Computed values

Within PBE0-D3(BJ)/SMD//B3LYP-D4 with no outer waters and a literature proton hydration energy, the aqueous half-reaction [Cu(NH3)(H2O)5]³⁺ + e⁻ ⇌ [Cu(NH3)(H2O)4]²⁺ + H2O (remark: the same calculation in ωB97M-V/SMD missed its lab check; the method's mean absolute error on like measurements is 0.38 V) is found to have an E° vs SHE of 3.20 V.
Within r2SCAN-D4/SMD//B3LYP-D4 with no outer waters and a literature proton hydration energy, the [Cu(H2O2)(O2)(H2O)4]⁺ + e⁻ ⇌ [Cu(HO2)2(H2O)3] + H2O couple in water (ligand, in any protonation state: peroxide) (remark: the same calculation in ωB97M-V/SMD missed its lab check; the method's mean absolute error on like measurements is 0.26 V; a ligand is largely a radical, so the oxidation state is only formal) is found to have an E° vs SHE of 0.35 V.
Within r2SCAN-D4/SMD//B3LYP-D4 with no outer waters, the aqueous half-reaction [TiOCl4]²⁻ + H2O + H⁺ + e⁻ ⇌ [TiCl4(OH)(H2O)]²⁻ (remark: the same calculation in ωB97M-V/SMD missed its lab check; the method's mean absolute error on like measurements is 0.26 V) is found to have an E° vs SHE of -0.64 V.
Within LC-ωPBE-D3(BJ)/SMD//B3LYP-D4 with no outer waters and a literature proton hydration energy, the aqueous half-reaction [Ru(C6H5O7)(H2O)3] + e⁻ ⇌ [Ru(C6H5O7)(H2O)3]⁻ (ligand, in any protonation state: citrate) (remark: the same calculation in ωB97M-V/SMD missed its lab check; the method's mean absolute error on like measurements is 0.44 V) is found to have an E° vs SHE of -0.30 V.
Within LC-ωPBE-D3(BJ)/SMD//B3LYP-D4 with no outer waters and a literature proton hydration energy, the aqueous half-reaction [Ru(NH3)2(H2O)4]⁴⁺ + e⁻ ⇌ [Ru(NH3)2(H2O)4]³⁺ (remark: the same calculation in ωB97M-V/SMD missed its lab check; the method's mean absolute error on like measurements is 0.44 V) is found to have an E° vs SHE of 2.78 V.
the aqueous half-reaction [MoO3Cl2(H2O)]²⁻ + H⁺ + e⁻ ⇌ [MoOCl2(OH)3]²⁻ was studied in r2SCAN-D4/SMD//B3LYP-D4 with no outer waters (remark: the same calculation in ωB97M-V/SMD missed its lab check; the method's mean absolute error on like measurements is 0.26 V), where its E° vs SHE equals -0.31 V.
the aqueous half-reaction [WO2F3(OH)]²⁻ + H⁺ + e⁻ ⇌ [WOF3(OH)2]²⁻ was studied in ωB97M-V/SMD//B3LYP-D4 with 12 explicit outer waters (remark: the method's mean absolute error on like measurements is 0.19 V), where its E° vs SHE equals -0.60 V.
the aqueous half-reaction [TiF2(OH)3(H2O)]⁻ + e⁻ ⇌ [TiF2(OH)3(H2O)]²⁻ was studied in PBE0-D3(BJ)/SMD//B3LYP-D4 with 12 explicit outer waters (remark: the method's mean absolute error on like measurements is 0.19 V), where its E° vs SHE equals -0.90 V.
Within ωB97M-V/C-PCM//B3LYP-D4 with no outer waters, the aqueous ([GeF2(OH)3]⁻ + 2 H⁺)/([GeF2(OH)]⁻ + 2 H2O) half-cell (n = 2) (remark: the same calculation in ωB97M-V/SMD missed its lab check) is found to have an E° vs SHE of -0.16 V.
the aqueous half-reaction [Sn(C6H4O2)(OH)4]²⁻ + 2 H⁺ + 2 e⁻ → [Sn(C6H4O2)(OH)2]²⁻ + 2 H2O (ligand, in any protonation state: catecholate) was studied in r2SCAN-D4/SMD//B3LYP-D4 with 12 explicit outer waters (remark: the method's mean absolute error on like measurements is 0.30 V), where its E° vs SHE equals -0.25 V.
the aqueous half-reaction [Ru(NH3)5(H2O)2]⁴⁺ + e⁻ ⇌ [Ru(NH3)5(H2O)]³⁺ + H2O was studied in PBE0-D3(BJ)/SMD//B3LYP-D4 with no outer waters and a literature proton hydration energy (remark: the same calculation in ωB97M-V/SMD missed its lab check; the method's mean absolute error on like measurements is 0.38 V), where its E° vs SHE equals 2.67 V.
the aqueous half-reaction [AsO2(C2O4)(OH)]²⁻ + 2 H⁺ + 2 e⁻ ⇌ [AsO(C2O4)(OH)]²⁻ + H2O (ligand, in any protonation state: oxalate) was studied in LC-ωPBE-D3(BJ)/SMD//B3LYP-D4 with no outer waters (remark: the same calculation in ωB97M-V/SMD missed its lab check; the method's mean absolute error on like measurements is 0.44 V), where its E° vs SHE equals 0.40 V.